Simulation summary

Within r²SCAN, Zr at the Σ3 (110) twist grain boundary in bcc Mo (substituting on the most open Mo site, one solute atom per 0.84 nm²) (remark: this method missed its lab check) is found to have a dopant or impurity segregation energy, bulk Mo substitutional site as zero (negative if trapped) of 0.03 eV.